| Crystal | Case | Method | Remark | Distance covered in the barrier-crossing hop [Å] | Largest net atomic displacement in the glass network on barrier crossing [Å] | E_TS − E(shallower site) for that single hop at coarser settings [eV] | E_TS − E(deeper site) for that single hop at coarser settings [eV] |
|---|---|---|---|---|---|---|---|
| GeSe2 glass | one triplet O2 molecule, diffusion bottleneck in a single cell, its center 2.46 Å from the closest atom of the guest-free glass, closest contact d(O–Se) = 2.88 Å | r2SCAN+rVV10 | a learned potential made the glass; the search can miss sites where the gas takes an electron or reacts; the top is approximate, as no saddle converged | 6.8 | 0.9 | 0.03 | 0.58 |